DFT results

- Cu3Ta2O8 (#2): PBEsol calculated VBM–CBM gap 0.12 eV
- PbCd9Be10Te20 (I-4): r2SCAN+rVV10 enthalpy of formation -0.44 eV atom⁻¹
- LaPt3Au2 (#160): LDA magnetization M 0.00 μ_B/atom
- Zr2CdO (P63/mmc), (20-23) surface: r2SCAN E_surf 1.31 J/m2
- Rb2BaO2 (#19), F replacing O (F_O): a hydrogen-like model (on r2SCAN's band mass) (remark: a hydrogen-like estimate) donor transition level of the dopant below the conduction-band minimum 0.04 eV, deepest defect transition level, from the nearer of the VBM and CBM 0.04 eV
- CsLi2TlTiO4 (#46): r2SCAN+rVV10 mean linear thermal expansion coefficient at 300 K within the full quasi-harmonic approximation (r2SCAN) 17.9 ×10⁻⁶ K⁻¹, fraction of the positive contribution to thermal expansion canceled by modes with negative Grüneisen parameters at 300 K (r2SCAN) 0.00 %
- Sc2Zr5GeSe14 (#1): r2SCAN shear elastic modulus 25 GPa, modulus of elasticity 61 GPa
- LaTa2VO9 (Pna21): r2SCAN magnetization M 0.00 μ_B/atom